Calculated properties

Within PBE+U, triclinic La$_5$Os$_3$FeO$_{16}$ in P$\bar{1}$ is found to have a magnetic moment per atom of 0.04 μB/atom. Within PBE+U, monoclinic Li$_3$Mn$_3$O$_4$F$_4$ in C2/m is found to have a magnetic moment per atom of 0.86 μB/atom. Within LDA, BaFe2P2I2 in Immm (spins ferromagnetic) is found to have a magnetic moment per atom of 0.33 μB/atom. cubic MnPtAs in F$\bar{4}$3m was studied in LDA, where its magnetic moment per atom equals 1.34 μB/atom. Within GGA-PBEsol, rhombohedral iron platinum in R$\bar{3}$m is found to have a magnetic moment per atom of 1.57 μB/atom. In experiments on FePt (L1_0, P4/mmm), the saturation moment per atom is 1.7 μB (approximate value, magnetometry). FeB2N3 in R32 (spins ferromagnetic) was studied in LDA, where its magnetic moment per atom equals 0.12 μB/atom. Within SCAN, Ba2RuTaO6 in P4/mmm (+1% biaxial strain in the (001) plane) is found to have a magnetic moment per atom of 0.00 μB/atom. tetragonal Ti$_2$Rh$_5$Cu$_2$Al$_5$ in P4mm was studied in GGA-PBE, where its magnetic moment per atom equals 0.02 μB/atom.